Computed values

* CoAl2TeO8 (Cmmm, orthorhombic): r2SCAN meta-GGA formation energy -2.0 eV/atom
* Ni5Si2 (Cccm, orthorhombic): DFT-LDA density of states within about 0.4 eV of the Fermi level 0.594 states/eV per atom
* Sr3ZrFe2O9 (P-3m1, trigonal), neutral O monovacancy (next to 1 Fe and 1 Zr), 45-atom cell: BEEF-vdW density of states within about 0.4 eV of the Fermi level 0.251 states/eV per atom, spin polarisation near the Fermi level -42.49 %, net spin moment of the cell 21.97 μB, largest spin moment on one atom 3.203 μB
* Cs2NbBr2I4 (C2/m), (001) surface, 13.1 Å film: r2SCAN meta-GGA density of states within about 0.2 eV of the Fermi level 1.146 states/eV per atom
* Ca3PtZn3 (P-1, triclinic), Hg-for-Zn substitution (9-fold site), 1 in 12: DFT (PBEsol) density of states within about 0.4 eV of the Fermi level 0.600 states/eV per atom
* Hf2WTiO8(100) surface (Imm2, orthorhombic), 10.0 Å film: BLYP (remark: doubtful: it includes the strain energy of another functional's geometry) surface energy 0.9 J/m2
* KSnF3 (R-3), O substituting for F, 16.7% O: mBJ net spin moment of the cell 1 μB, largest spin moment on one atom 0.522 μB
* Pb3SnS4(010) surface (C2/m, monoclinic), 10.4 Å film: r2SCAN meta-GGA mean distance to the nearest neighbour 2.757 Å, distance between the film's outermost nuclei 8.290 Å, shortest distance between two atoms 2.603 Å
* Cu3Au-type TiPt3, Li-for-Pt substitution, 1 in 24: r2SCAN meta-GGA lattice constant a 3.913 Å, mean distance from the doped site to its 12 nearest neighbours 2.742 Å, change in volume per atom -0.599 %
* rhombohedral LiNbO3 (R3c, rhombohedral): WC calculated widest gap near the Fermi level 3.556 eV, calculated gap between filled and empty levels 3.556 eV; vs measured: band gap = 4.19 eV (ultraviolet reflectivity)
* Nb6WPt (I4/mmm, tetragonal): r2SCAN meta-GGA lattice constant a 4.609 Å, lattice constant c 13.06 Å
* YInSnBr6 (P312), (11-20) surface, 7.4 Å film: DFT-LDA ionization energy 6.2 eV
* Zr3Pt3ZnGa2 (Amm2): PET-MAD-S 1.6 (machine-learned potential) shear modulus (Hill average) 58.36 GPa, Young's modulus (Hill average) 155.9 GPa, highest zone-centre vibration of the computed cell 228.5 cm⁻¹, Poisson's ratio (Hill average) 0.336, longitudinal speed of sound in a polycrystal 4.588 km/s, transverse speed of sound in a polycrystal 2.283 km/s
* Au5CuBi (P4/mmm, tetragonal): HISS density of states within about 0.4 eV of the Fermi level 0.276 states/eV per atom
* NbWTi2O8 (Cmm2, orthorhombic), neutral O monovacancy (site 1 of 4), 24-atom cell, from the pure elements: r2SCAN meta-GGA formation energy 6.0 eV
* TiTe2 (P63mc, hexagonal), isolated sheet, 1 layer: rVV10 formation energy -0.5 eV/atom